Simulation summary

crystal	system	method	initial-state Bader charge of Al (no core hole) [e]	Bader charge of Al with the core hole (hole charge included) [e]
pristine α-Al<sub>2</sub>O<sub>3</sub>(0001)	surface Al atom (bonded to 3 O, and to O of the adsorbate; 0.3 Å above the adsorbate-free surface's top heavy atom) beside intact adsorbed H2O2, coverage 0.73 per nm²	r2SCAN on r2SCAN+rVV10 geometries	2.47	2.96